DFT results

Be1 N1 Ti1 Zr2 [Cmcm] / r²SCAN+rVV10, for the best-conducting or the mean polarisation / lowest plasmon energy (best-conducting or mean polarization) 16.66 eV
F6 I2 W1 [Fmm2] / r²SCAN, for the best-conducting or the mean polarisation (remark: above a zero of ε1 at 1.95 eV that is too damped to count) / lowest plasmon energy (best-conducting or mean polarization) 4.64 eV
AlReO2F4 [P4/mmm] / r²SCAN+rVV10, for the best-conducting or the mean polarisation / lowest plasmon energy (best-conducting or mean polarization) 3.20 eV
Li5Pd2Ga [P-4m2], wavelength: 633, thickness: 10 / PBEsol, for the best-conducting or the mean polarisation / lowest plasmon energy (best-conducting or mean polarization) 6.62 eV